## gas-phase reaction In(OEt) → In(OH) + C2H4
transition-state theory on PBE0-D3(BJ) results
remark: not checked against measurements
log10 of the high-pressure-limit rate constant in s⁻¹ at 200 °C: -14.4
log10 of the high-pressure-limit rate constant in s⁻¹ at 300 °C: -9.4
log10 of the high-pressure-limit rate constant in s⁻¹ at 400 °C: -6.0